Formula  Space group  Case  Theory  Remark  Result
wurtzite AlN  P63mc  Si on Al's site next to Zn on Al's site, charge +1, spin 1/2, about C1 symmetry, nucleus: Zn with 4 N at 1.95 to 2.22 Å, part of the defect, 2.22 Å from the atom with the most spin  r²SCAN on HSE06 geometries  -  quadrupole coupling eQVzz/h of ⁶⁷Zn 49.9 MHz; net spin on the atom (in its Voronoi cell) 0.055 electrons
Si(111), with one H on each top Si atom  -  etch step (*Si)GeH2(OH) + HF(g) + H2O(g) → *SiH + GeH2F(OH)(g) + H2O(g) (HF breaking the last Ge-Si back bond, with H2O as the proton's relay), 1.15 nm² cell  r²SCAN+rVV10  not checked against measurements; the reference surface relaxed to a lower form  co-adsorption energy of both molecules before reaction (negative if bound) -1.02 eV; reaction energy (from the separated reactants to the separated products) -0.23 eV; reaction energy (from the separated reactants to the adsorbed products, before desorption) -0.73 eV; desorption energy of both gaseous products 0.49 eV
gas-phase insertion Si(CH3)3(N(CH3)2) + GeH2 → CH3GeH2Si(CH3)2N(CH3)CH3  -  -  ωB97X-D3(BJ)  -  Si-C distance (reacting bond in the first reactant) 1.87 Å; Si-C Mayer bond order (reacting bond in the first reactant) 1.13; Hirshfeld charge on the Si in the first reactant 0.41 e
nitrogen substituting for oxygen together with added fluorine near the amorphous HfO2/amorphous In2O3 interface  -  d_int = 5.5 Å (in a-In2O3, from interface #1)  DFT-HSE06  one site in one model; its depth differs with its charge; this method missed its lab check  isotropic N-14 hyperfine coupling of the atom with the most spin (charge state +5) 134.2 MHz